DFT-PBEsol gives the (100) surface plane of Al2 Ga2 In1 P5 in #44 (7.8 Å thin film) a mean nearest-neighbour (NN) spacing of 2.357 Å, a slab thickness between the outermost nuclei of 6.609 Å and a min. internuclear distance of 2.318 Å.